Simulation summary

Compound	Space group	System	Method	Remark	Result
EuZn2Ge2 (europium zinc germanide)	P4/nmm	isolated In solute atom	DFT-r2SCAN	it replaces Ge	heat of solution at saturation 0.14 eV; change of volume 7.3 Å³ per solute atom
Hf3AlN	Cmcm	dilute Bi solute	DFT-r2SCAN	it replaces Al	heat of solution at saturation 0.32 eV; change of volume 6.8 Å³ per solute atom
eta-Ta2N3	-	isolated Al solute atom	DFT-r2SCAN	it replaces Ta	heat of solution at saturation 2.05 eV; change of volume -2.1 Å³ per solute atom
ThSi2-type YSi2	I41/amd	dilute Rh solute	DFT-r2SCAN	it replaces Si	heat of solution at saturation -0.92 eV; change of volume -3.9 Å³ per solute atom; strongest binding with a neighbouring vacancy -0.34 eV
Nb5Se4	I4/m	dilute Sn solute	DFT-r2SCAN	it replaces Se	heat of solution at saturation 0.66 eV; change of volume 4.5 Å³ per solute atom
BaAs3 (barium arsenide)	C2/m	isolated Al solute atom	r²SCAN+rVV10	it replaces As	heat of solution at saturation 1.26 eV; change of volume 4.2 Å³ per solute atom
B2 FeCo	Pm-3m	dilute Zr solute	DFT-r2SCAN	it replaces Fe	heat of solution at saturation 1.07 eV; change of volume 9.9 Å³ per solute atom; solute moment -0.3 μB
LaRu2As2 (lanthanum ruthenium arsenide)	I4/mmm	isolated Si solute atom	DFT-r2SCAN	it replaces As	heat of solution at saturation 0.23 eV; change of volume -2.8 Å³ per solute atom
In4SbAs3	P-43m	isolated Cu solute atom	r²SCAN+rVV10	it replaces In	heat of solution at saturation 1.35 eV; change of volume -21.5 Å³ per solute atom
TiNiSi-type CoMnGe	-	isolated Zr solute atom	DFT-r2SCAN	it replaces Mn	heat of solution at saturation 0.74 eV; change of volume 9.6 Å³ per solute atom
LaNi2Al3 intermetallic	Cmcm	isolated Mo solute atom	DFT-r2SCAN	it replaces Ni	heat of solution at saturation 1.43 eV; change of volume 12.8 Å³ per solute atom
YbAuIn intermetallic	P-62m	isolated Cu solute atom	DFT-r2SCAN	it replaces Au	heat of solution at saturation -0.20 eV; change of volume -6.9 Å³ per solute atom
base-centered orthorhombic (BCO) NiTi	-	isolated V solute atom	DFT-r2SCAN	it replaces Ti	heat of solution at saturation 0.52 eV; change of volume -2.3 Å³ per solute atom; solute moment 1.2 μB
Sc2Ru5GaSi2 (scandium ruthenium gallium silicide)	P4/mbm	isolated Ni solute atom	DFT-r2SCAN	it replaces Ru	heat of solution at saturation 0.07 eV; change of volume -2.3 Å³ per solute atom
Gd2BiO2	I4/mmm	dilute Sb solute	DFT-r2SCAN	it replaces Bi	heat of solution at saturation -0.05 eV; change of volume -1.3 Å³ per solute atom
La6Pd13Zn4 intermetallic	Im-3m	isolated Pt solute atom	DFT-r2SCAN	it replaces Pd	heat of solution at saturation -0.51 eV; change of volume -0.3 Å³ per solute atom
CaCo2Ge2 (calcium cobalt germanide)	I4/mmm	isolated P solute atom	DFT-r2SCAN	it replaces Ge	heat of solution at saturation 0.00 eV; change of volume -6.4 Å³ per solute atom
TaW7 intermetallic	P4/mmm	isolated Si solute atom	DFT-r2SCAN	it replaces W	heat of solution at saturation 1.50 eV; change of volume -3.2 Å³ per solute atom
2H AlCu3 martensite	-	isolated Ru solute atom	DFT-r2SCAN	it replaces Cu	heat of solution at saturation 1.01 eV; change of volume 2.8 Å³ per solute atom
Chevrel-phase Mo6SrS8	-	isolated Al solute atom	DFT-r2SCAN	it replaces Sr	heat of solution at saturation 1.18 eV; change of volume -4.7 Å³ per solute atom
MoRu7 intermetallic	P-6m2	isolated Ni solute atom	DFT-r2SCAN	it replaces Ru	heat of solution at saturation 0.21 eV; change of volume -2.6 Å³ per solute atom
anti-CdI2-type Ti2O	-	isolated Se solute atom	DFT-r2SCAN	it replaces Ti	heat of solution at saturation 2.53 eV; change of volume 4.3 Å³ per solute atom
TiW3 intermetallic	Fm-3m	isolated V solute atom	DFT-r2SCAN	it replaces Ti	heat of solution at saturation -0.11 eV; change of volume -2.4 Å³ per solute atom
AuCu3-type Tl3Y	Pm-3m	isolated Al solute atom	DFT-r2SCAN	it replaces Tl	heat of solution at saturation 0.53 eV; change of volume -8.9 Å³ per solute atom
ε-W2C	-	isolated Al solute atom	DFT-r2SCAN	it replaces W	heat of solution at saturation 0.43 eV; change of volume -1.3 Å³ per solute atom
CaPdIn intermetallic	Pnma	isolated Mn solute atom	DFT-r2SCAN	it replaces In	heat of solution at saturation 0.30 eV; change of volume -4.1 Å³ per solute atom; solute moment 4.3 μB
CaRu2Ge2 (calcium ruthenium germanide)	I4/mmm	isolated As solute atom	DFT-r2SCAN	it replaces Ge	heat of solution at saturation -0.05 eV; change of volume -0.4 Å³ per solute atom
211 MAX phase AlCr2C	-	isolated Ru solute atom	DFT-r2SCAN	it replaces Cr	heat of solution at saturation 1.58 eV; change of volume 2.1 Å³ per solute atom; solute moment 0.2 μB
silver subfluoride (Ag2F)	-	dilute La_Ag	DFT-r2SCAN	-	heat of solution at saturation 6.14 eV; change of volume 27.1 Å³ per solute atom
TaCr2 intermetallic	P6_3/mmc	isolated Si solute atom	DFT-r2SCAN	it replaces Cr	heat of solution at saturation -0.14 eV; change of volume -1.1 Å³ per solute atom
Heusler Co2MnSi	Fm-3m	dilute S solute	DFT-r2SCAN	it replaces Si	heat of solution at saturation 2.32 eV; change of volume 1.6 Å³ per solute atom
W5Si3	I4/mcm	dilute Ba solute	DFT-r2SCAN	it replaces W	heat of solution at saturation 7.00 eV; change of volume 15.5 Å³ per solute atom